Computed values

formula, space group, system, method, remark, result
"hydroxylated α-cristobalite SiO₂(101) (single silanols, 4.9 OH/nm²)", -, "O atom (in C4H12NO3Si; bonded to H and O; donating an H bond to O) of the adsorbed product of the step O-SiH2(NEt2)* + O3 → O-SiH2(NEtCHMe-OOOH)* (earlier: SiH2(NEt2)2 binds at O-H and loses NEt2 as HNEt2), coverage 0.61 per nm²", r²SCAN+rVV10, the product may have lower forms, r(O-H) 0.98 Å; bonded O–O distance 1.43 Å; hydrogen-bond distance from the donated H to the O acceptor 1.97 Å; height above the topmost non-hydrogen atom of the adsorbate-free surface 2.1 Å
wurtzite aluminium nitride, "P6₃mc, no. 186", "B_Al-Zr_Al, charge 0, spin 1/2, about C1 symmetry, nucleus: B with 4 N at 1.59 to 1.72 Å, part of the defect, 3.15 Å from the atom with the most spin", HSE06 hybrid DFT, in a test radical the isotropic part was over 25% off the all-electron value, smallest-magnitude ¹¹B A-tensor principal component 30.3 MHz; middle ¹¹B hyperfine tensor eigenvalue (ordered by magnitude) 30.7 MHz; largest-magnitude principal value of A(¹¹B) 36.3 MHz; core-polarization contribution to the ¹¹B isotropic hyperfine coupling constant -1.30 MHz
"layered hexagonal GaN co-doped with 8.33 cat% Be and 8.33 cat% Hf, held flat", -, "stress-free, one quasi-random Ga40Be4Hf4N48 cell", r2SCAN meta-GGA, not checked against measurements, ΔE relative to wurtzite 369.5 meV per formula unit
gaseous Sn(hmds)2, -, name: bis(bis(trimethylsilyl)amido)tin, G0W0@ωB97X-D3(BJ)//ωB97X-D3(BJ), not checked against measurements, "negative of the energy of occupied level 20 relative to vacuum, counted from the highest, degenerate levels grouped 22.4 eV; negative of the energy of occupied level 21 relative to vacuum, counted from the highest, degenerate levels grouped 22.7 eV; negative of the energy of occupied level 22 relative to vacuum, counted from the highest, degenerate levels grouped 24.4 eV"
polar orthorhombic (Pca21) ZrO2 with Sc on 6.25% of the cation sites and W on 3.12% of the cation sites, -, "stress-free, one quasi-random Zr29Sc2WO64 cell, single domain, axis 1 the long one and 3 along the polarization as counted from fluorite", HSE06 hybrid DFT, not checked against measurements, e33 -1.67 C/m2; e31 -2.66 C/m2; e32 -2.02 C/m2; e15 -0.41 C/m2; e24 0.59 C/m2
2.0 HBr nm⁻² on initially bare Si(111) with the (2×2) adatom–rest-atom reconstruction, -, 1.53 nm² cell, RPBE//r²SCAN+rVV10, "a rebuilt layer, which a real surface needn't reach; r2SCAN+rVV10 missed its lab check on level shifts", "modification-induced vacuum level shift, measured against the potential deep inside the slab 0.25 eV"
Si dangling bond (backed by three C) with added SH near the interface of nitrided SiO2 on the polar faces of 4H-SiC, -, "0.7 Å into the 4H-SiC from interface 1, the Si face, (0001), of 4H-SiC against nitrided SiO2", r2SCAN meta-GGA, "one site in one model; the site was built around H, so may be tight; a lower structure may be missing; its depth differs with its charge; not checked against measurements", "passivation reaction energy (negative if exothermic) exchanging atoms with orthorhombic S8 and H2 molecules (Fermi level at mid-gap of 4H-SiC) -1.86 eV; passivation energy using H₂S, liberating 1/2 H₂, negative when exothermic, with E_F at gap centre of 4H-SiC -1.58 eV"
"Ru(0001), with a quarter layer of O in hcp hollows (2×2)", -, "band of the antisymmetric Ru-C stretch of CH bonded to two C and Ru (the lower in wavenumber of 2 such; 3 modes per cell) at the reacting site after the step RuCp2 → C10H9Ru* + H* (RuCp2 dissociates at a C-H bond of a ring), 1.0 nm² cell", r²SCAN+rVV10, not checked against measurements; the product may have lower forms, infrared band strength per cell for out-of-plane polarisation 3.3 km/mol
a (111) superlattice of perovskite BaTiO3 and BaZrO3, -, "1 and 1 cation planes in turn, stress-free, space group Fm-3m, pseudocubic axes a ≤ b ≤ c", r²SCAN+rVV10, not checked against measurements, "unit cell parameter a 4.085 Å; unit-cell dimension b 4.085 Å; c 4.085 Å; unit-cell volume per formula unit (V/Z) 68.15 Å^3; ⟨B–X–B⟩ angle (B = octahedral cation, X = bridging anion) 180.0 °"
O diffusion toward the bulk at the Si/Ti-terminated (131) face of TiSi₂ in the C54 phase, -, "axes a < b < c, the most weakly bound atom of an adsorbed layer of 5.4 O atoms/nm² (4 per cell), with the others left on the surface, from its most stable site up to 2.15 Å deep to that 2.15 to 4.3 Å deep", RPBE + harmonic transition-state theory on rescaled rev-vdW-DF2 geometries and vibrations, "not checked against measurements; metastable, as a structure with another adatom moved lies lower", base-10 logarithm of the rate constant in s⁻¹ at 200 °C 2.9; base-10 logarithm of the rate constant in s⁻¹ at 300 °C 4.6; base-10 logarithm of the rate constant in s⁻¹ at 400 °C 5.8
"TiC/o-Hf₀.₅Zr₀.₅O₂/TiC stack in short circuit ((001)-oriented Pca2_1 film, Ti-terminated (111) electrodes)", -, "8 cation planes thick, ordered alloy, rock-salt TiC strained to fit the film, abrupt single-domain model, polarization counted from cubic fluorite", RPBE on r²SCAN+rVV10 geometries, not checked against measurements; the film became distorted at an interface, normal component of the electric field within the film (negative if directed against the polarisation) -2.5 MV/cm
cubic diamond (carbon), -, "Mg_C center, neutral, 2 unpaired electrons", HSE06 (partly with r²SCAN force constants) + T-matrix and Boltzmann transport, "the same calculation in r2SCAN missed its lab check; leaves out scattering by the defect's spin or reorientation; rough, as it's largely extrapolated to long waves; rough, as its spin state depends on the k-points; rough, as a distortion around the defect is nearly unstable", lattice thermal conductivity at 300 K for a defect concentration of 1 × 10²¹ cm⁻³ 70.0 W m-1 K-1
C-type yttrium sesquioxide, -, "Hf_Y-Hᵢ, charge 0, on the Y site with 6 O at 2.28 Å, atom: Hf with 6 O at 2.06 to 2.14 Å, part of the defect", r2SCAN meta-GGA, -, ground-state partial charge on hafnium from Bader analysis 2.62 e
aqueous cleavage of the Si-N bond of SiCl(OH)2-NHSiH3 (a cluster model of nitride with leftover Cl) by H2F3⁻, -, "3 further explicit waters, etchant at 1 mol/L, associative path", ωB97M-V/SMD//B3LYP-D4, this method missed its lab check; ωB97M-V's Si-N barriers are far below those from measured etch rates, gas-phase electronic contribution to ΔG‡ at 25 °C -80.7 kJ/mol; continuum solvation correction ΔΔG_solv to the free-energy barrier at 25 °C 44.1 kJ/mol; zero-point energy contribution to the Gibbs free energy of activation at 25 °C 10.3 kJ/mol; thermal enthalpy component of the free energy barrier at 25 °C -3.1 kJ/mol; -TΔS term in the Gibbs free energy barrier at 25 °C 62.9 kJ/mol
reactant complex of the gas-phase reaction Hf(CH3O)3Cp + cyclo[NHSiH2NHSiH2] → Hf(NHSiH2NHSiH2OCH3)(CH3O)2Cp, -, singlet; second reactant: a molecular model of a silazane ring of two Si; surface modeled: silicon nitride, ωB97X-D3(BJ), -, Hf-O bond length (bond that breaks during the reaction) 2.09 Å; Mayer bond index of the Hf-O bond that the reaction cleaves 0.56; Si-N bond length (bond that breaks during the reaction) 1.74 Å; Mayer bond index of the Si-N bond that the reaction cleaves 1.06; r(Hf–N) for the bond made in the reaction 4.00 Å; MBO of the Hf–N bond that forms in the reaction 0.03
oxygen vacancy near the a-ZrO₂/a-Al₂O₃ interface, -, "2.0 Å into the amorphous ZrO2 from interface 1, at a site bonded to 3 Zr", r2SCAN meta-GGA, one site in one model; a nearby site is lower; a lower state of another sort isn't counted; not converged with the cell's size; the same calculation in HSE06 missed its lab check, "effective electron correlation energy, U_eff, of the defect in charge state 0 0.18 eV"